| crystal | space group | system | functional | remark | result |
|---|---|---|---|---|---|
| tetragonal YCo₂P₂ | I4/mmm | -1.6% biaxial strain in the (100) plane | SevenNet-l3i5 (machine-learned potential) | - | lowest optical phonon at the zone centre (negative if imaginary) 156.2 cm⁻¹ |
| SrNbNO2 | P4mm | +4.5% shear strain between [100] and [001] | r²SCAN | - | lowest optical phonon at the zone centre (negative if imaginary) 136.7 cm⁻¹; mean electronic relative permittivity 4.940; long-wavelength refractive index (mean over directions) 2.223 |
| HfSnO4 | I-4m2 | +1.6% biaxial strain in the (110) plane | r²SCAN | - | lowest optical phonon at the zone centre (negative if imaginary) 128.8 cm⁻¹; mean lattice thermal conductivity at 300 K 20.59 W/(m K); lattice thermal conductivity across the c axis at 300 K 24.82 W/(m K); lattice thermal conductivity along the c axis at 300 K 12.12 W/(m K); mean lattice thermal conductivity at 300 K with a single isotope of each element 20.85 W/(m K) |
| tetragonal Hf₂RhNi | P4/mmm | - | r²SCAN | - | lowest optical phonon at the zone centre (negative if imaginary) 76.48 cm⁻¹ |
| tetragonal ScHf₂Ir₃ | P4/mmm | - | HSE06 | - | lowest optical phonon at the zone centre (negative if imaginary) 58.69 cm⁻¹ |
| CdEr3N | Pm-3m | - | MACE-MPA-0 (machine-learned potential) | - | lowest optical phonon at the zone centre (negative if imaginary) 76.14 cm⁻¹ |
| Sr2SeTe | R3m | - | PBEsol | - | lowest optical phonon at the zone centre (negative if imaginary) 86.90 cm⁻¹; mean lattice thermal conductivity at 300 K 3.894 W/(m K); lattice thermal conductivity across the c axis at 300 K 3.809 W/(m K); lattice thermal conductivity along the c axis at 300 K 4.066 W/(m K); mean lattice thermal conductivity at 300 K with a single isotope of each element 3.979 W/(m K) |
| monoclinic Mn₂Fe₂PdPt | P2/m | - | HSE06 | not the ground state | lowest optical phonon at the zone centre (negative if imaginary) 80.70 cm⁻¹ |